LDA gives L21 MnFe₂Ge (remark: doubtful: it includes the strain energy of another functional's geometry) a formation enthalpy of -0.19 eV per atom.